First-principles data

We ran r²SCAN+rVV10 on monoclinic SnHg2Cl6 (No. 15) and found that its 5d orbital population per Hg atom (occupied states) is 9.9, its VBM-referenced center of mass of the occupied Hg 5d partial DOS is -6.27 eV, its 5s orbital population per Sn atom (occupied states) is 1.9, its VBM-referenced center of mass of the occupied Sn 5s partial DOS is -4.26 eV, its 5p orbital population per Sn atom (occupied states) is 1.4 and its 3p orbital population per Cl atom (occupied states) is 5.5.
We ran r²SCAN+rVV10 on tetragonal SnSr3Se4 (No. 123) and found that its 5s orbital population per Sn atom (occupied states) is 1.9, its VBM-referenced center of mass of the occupied Sn 5s partial DOS is -6.01 eV, its 5p orbital population per Sn atom (occupied states) is 1.7, its 4p orbital population per Se atom (occupied states) is 5.2 and its VBM-referenced center of mass of the occupied Se 4p partial DOS is -2.49 eV.
We ran r²SCAN+U on rhombohedral SnCoF6 (No. 148) and found that its 2p orbital population per F atom (occupied states) is 5.6 and its VBM-referenced center of mass of the occupied F 2p partial DOS is -3.86 eV.
We ran DFT (r2SCAN) on orthorhombic Pt6Ni5Cr (No. 71) and found that its 3d orbital population per Cr atom (occupied states) is 4.9, its centre of gravity of the occupied Cr 3d states with respect to the Fermi energy is -2.40 eV, its 3d orbital population per Ni atom (occupied states) is 8.7, its centre of gravity of the occupied Ni 3d states with respect to the Fermi energy is -2.03 eV, its 5d orbital population per Pt atom (occupied states) is 9.0 and its centre of gravity of the occupied Pt 5d states with respect to the Fermi energy is -3.83 eV.
When rhombohedral SnAg7Te6 (No. 146) is calculated with r²SCAN+rVV10, the 4d orbital population per Ag atom (occupied states) is 9.9, the centre of gravity of the occupied Ag 4d states with respect to the Fermi energy is -4.31 eV, the 5s orbital population per Sn atom (occupied states) is 1.6, the centre of gravity of the occupied Sn 5s states with respect to the Fermi energy is -6.85 eV, the 5p orbital population per Sn atom (occupied states) is 2.1 and the 5s orbital population per Te atom (occupied states) is 1.8.
When monoclinic GeSiS3 (No. 14) is calculated with r²SCAN+rVV10, the 4s orbital population per Ge atom (occupied states) is 1.9, the VBM-referenced center of mass of the occupied Ge 4s partial DOS is -5.98 eV, the 4p orbital population per Ge atom (occupied states) is 1.8, the 3p orbital population per Si atom (occupied states) is 2.2, the 3p orbital population per S atom (occupied states) is 4.5 and the VBM-referenced center of mass of the occupied S 3p partial DOS is -2.86 eV.
We ran DFT (r2SCAN) on tetragonal ZnPtSrGe2 (No. 119) and found that its 4p orbital population per Ge atom (occupied states) is 3.4 and its centre of gravity of the occupied Ge 4p states with respect to the Fermi energy is -3.20 eV.
We ran DFT (r2SCAN) on Mg3CuAu12 (P4/mmm) and found that its 3d orbital population per Cu atom (occupied states) is 9.8, its centre of gravity of the occupied Cu 3d states with respect to the Fermi energy is -2.31 eV, its 5d orbital population per Au atom (occupied states) is 9.8 and its centre of gravity of the occupied Au 5d states with respect to the Fermi energy is -4.78 eV.
When hexagonal Zn2CuRhSr4 (No. 187) is calculated with r²SCAN+rVV10, the 4d orbital population per Rh atom (occupied states) is 9.0, the centre of gravity of the occupied Rh 4d states with respect to the Fermi energy is -1.92 eV, the 3d orbital population per Cu atom (occupied states) is 9.9, the centre of gravity of the occupied Cu 3d states with respect to the Fermi energy is -3.16 eV, the 3d orbital population per Zn atom (occupied states) is 10 and the centre of gravity of the occupied Zn 3d states with respect to the Fermi energy is -7.36 eV.
We ran DFT (r2SCAN) on tetragonal In2NiSc (No. 139) and found that its 3d orbital population per Sc atom (occupied states) is 2.0, its centre of gravity of the occupied Sc 3d states with respect to the Fermi energy is -1.94 eV, its 3d orbital population per Ni atom (occupied states) is 8.9, its centre of gravity of the occupied Ni 3d states with respect to the Fermi energy is -1.73 eV, its 5s orbital population per In atom (occupied states) is 1.2 and its centre of gravity of the occupied In 5s states with respect to the Fermi energy is -5.83 eV.
We ran r²SCAN+rVV10 on CsK2RhCl6 (Pmmn) and found that its 5p orbital population per Cs atom (occupied states) is 6.0, its VBM-referenced center of mass of the occupied Cs 5p partial DOS is -7.49 eV, its 3p orbital population per K atom (occupied states) is 6.0, its VBM-referenced center of mass of the occupied K 3p partial DOS is -12.48 eV, its 4d orbital population per Rh atom (occupied states) is 7.6 and its VBM-referenced center of mass of the occupied Rh 4d partial DOS is -1.91 eV.
We ran DFT (r2SCAN) on cubic Ni3MgC (No. 221) and found that its 3d orbital population per Ni atom (occupied states) is 8.8, its centre of gravity of the occupied Ni 3d states with respect to the Fermi energy is -2.17 eV, its 2p orbital population per C atom (occupied states) is 3.6 and its centre of gravity of the occupied C 2p states with respect to the Fermi energy is -5.70 eV.